Simulation summary

Calculations on a Mg1 S3 Zn2(112̄0) slab (R3m) (5.8 Å film) with DFT-PBEsol yield a VBM depth below vacuum of 6.17 eV. With optB88-vdW, we obtain for Ga5N2PSb2 (Cm) a mean density of states in a window of roughly ±0.4 eV centred on E_F of 0.164 states/eV per atom. Calculations on Co1 Ni1 Si2 (Pmc2₁) with MACE-MPA-0 (machine-learned potential) yield a volume of 11.9 Å^3/atom. Calculations on Al4 Nb3 O16 Ta1 (Immm) with DFT-PBEsol yield a direction-averaged hole mass m_h (harmonic mean) of 1.640 mₑ and an energy relative to the composition-weighted average of AlNbO₄ and AlTaO₄ in their Cmmm forms of 0.045 meV atom⁻¹. Calculations on a Ge2 S1 Te1(010) slab (Cm) (10.1 Å film) with DFT-PBE yield a VBM depth below vacuum of 4.91 eV. With PBE+D3(BJ), we obtain for a two-dimensional crystal of Te4 Ti1 Zr1 (P2/m) (2 layers) an average distance from each atom to its closest neighbor of 2.793 Å, a height difference Δz between the highest and lowest atoms of 10.15 Å and an average interlayer spacing of 6.506 Å. Calculations on the (11-20) surface of Hf3ZrCN3 (R3m) (6.5 Å film) with PET-OMAD-S (machine-learned potential) yield a specific surface energy of 3.05 J/m2. Calculations on a C3 Nb1 Ta1 Ti1(010) slab (Imm2) (4.4 Å film) with DFT-PBE (remark: doubtful: it includes the strain energy of another functional's geometry) yield a specific surface energy of 1.67 J/m2. Calculations on the V_Ge× defect in Ge1 Si1 (Imm2) (under -1.2% of biaxial strain in the (110) plane, 32-atom cell) with DFT-PBE yield an average outward breathing displacement of the defect's nearest neighbours of -0.285 Å and a maximum host-atom displacement of 0.309 Å. With PBEsol+D3, we obtain for a dibismuth triselenide(100) slab (Pnma) (17.5 Å film) (remark: doubtful: it includes the strain energy of another functional's geometry) a specific surface energy of 0.38 J/m2. Calculations on a Nb1 W2(010) slab (Fmmm) (9.1 Å film) with DFT-PBE yield an average distance from each atom to its closest neighbor of 2.730 Å, a slab thickness between the outermost nuclei of 6.886 Å and a shortest interatomic distance of 2.697 Å. Calculations on N6 Sc5 Y1 (C2/m) with DFT (LDA) (remark: doubtful: it includes the strain energy of another functional's geometry) yield an E_form of -2.49 eV per atom. With DFT-PBE, we obtain for a Hf1 O4 Sn1(010) slab (Cmmm) (10.4 Å film) a VBM depth below vacuum of 6.96 eV. Calculations on BST 50/50 (Amm2) with PBE+U yield a calculated largest eigenvalue gap in the neighborhood of the Fermi level of 2.189 eV and a calculated energy separation between the highest filled and lowest empty states of 2.189 eV. Measurements on Ba0.5Sr0.5TiO3 (alloy, Pm-3m) find an optical gap of 3.05 eV (film, spin-coated at 5500 rpm on Si, annealed at 850 C, Tauc plot from reflectance). Calculations on a Fe1 H6 Sr2(111) slab (Fm3̄m) (17.2 Å film) with TPSS (remark: doubtful: it includes the strain energy of another functional's geometry) yield a specific surface energy of 0.49 J/m2. With DFT-PBE, we obtain for the (100) surface of Ni3Fe (I4/mmm) (7.1 Å film) an average distance from each atom to its closest neighbor of 2.447 Å, a slab thickness between the outermost nuclei of 5.226 Å and a shortest interatomic distance of 2.438 Å. With PET-OMat-S (machine-learned potential), we obtain for Cs5 H2 K1 Te2 (I4/mmm) a Hill shear modulus of 8.83 GPa, a Young's modulus (Voigt–Reuss–Hill average) of 21.23 GPa, a highest zone-center phonon frequency of the computed cell of 716.3 cm⁻¹, an isotropic Poisson ratio (VRH) of 0.202, a polycrystalline longitudinal sound velocity of 2.459 km/s and a transverse wave speed c_T in a polycrystalline solid of 1.503 km/s. Calculations on the (11-20) surface of Si3CGe2 (P3m1) (3.6 Å film) with DFT (LDA) yield a VBM depth below vacuum of 5.13 eV. Calculations on the (11-20) surface of GaAlBi2 (P3m1) (8.9 Å film) with RPBE yield an E_vac − E_CBM of 3.64 eV. Calculations on Li3 Nb1 S2 Te2 (Cmm2) with PBE+D2 yield a volume of 29.5 Å^3/atom. With DFT (LDA), we obtain for a dititanium trioxide(0001) slab (R3̄c) (4.6 Å film) a specific surface energy of 1.57 J/m2. With DFT-PBEsol, we obtain for the S_Sb defect in Ca1 Sb2 Zn2 (P3̄m1) (1 in 12) a mean density of states in a window of roughly ±0.4 eV centred on E_F of 0.176 states/eV per atom. With DFT-PBEsol, we obtain for the Rh_Cd× defect in Cd2 Rh1 (P4/mmm) (under -0.8% of biaxial strain in the (001) plane, 24-atom cell) a mean density of states in a window of roughly ±0.4 eV centred on E_F of 0.510 states/eV per atom. Calculations on Cu1 Ni1 S2 (P3m1) with DFT-r2SCAN yield a mean density of states in a window of roughly ±0.4 eV centred on E_F of 0.501 states/eV per atom. With DFT-PBE, we obtain for a Co1 O2 Pt1(112̄0) slab (R3̄m) (8.6 Å film) an electron work function of 4.73 eV. With DFT-PBE, we obtain for the (11-20) surface of CdSiCTe (P3m1) (7.7 Å film) (remark: doubtful: it includes the strain energy of another functional's geometry) a specific surface energy of 0.31 J/m2. Calculations on the B_Si defect (site 1 of 2) in Ge1 N4 Si2 (P2₁/m) (1 in 8) with DFT-PBE (remark: doubtful: the moment doesn't fit the electron count, so bands are partly filled on this k-mesh) yield a calculated largest eigenvalue gap in the neighborhood of the Fermi level of 3.656 eV and a calculated energy separation between the highest filled and lowest empty states of 0.000 eV. Calculations on the Pb_Na defect in Cu2 Na1 (Fd3̄m) (1 in 8) with DFT-r2SCAN yield a mean density of states in a window of roughly ±0.4 eV centred on E_F of 0.308 states/eV per atom. Calculations on RbCdBr3 (Pm-3m) with DFT-r2SCAN yield a volume of 33.4 Å^3/atom. With DFT-PBE, we obtain for Al5 In1 N6 (Cm) a calculated largest eigenvalue gap in the neighborhood of the Fermi level of 2.510 eV and a calculated energy separation between the highest filled and lowest empty states of 2.510 eV. With r2SCAN+D3(BJ), we obtain for an Al1 Au1 Ga1(110) slab (F4̄3m) (8.5 Å film) a mean density of states in a window of roughly ±0.2 eV centred on E_F of 0.433 states/eV per atom. Calculations on theta-aluminum(III) oxide with BLYP (remark: doubtful: it includes the strain energy of another functional's geometry) yield an E_form of -3.21 eV per atom. Measurements on Al2O3 (hexagonal, R-3c) find a formation enthalpy of -1675 kJ/mol, or -3.472 eV/atom (298.15 K).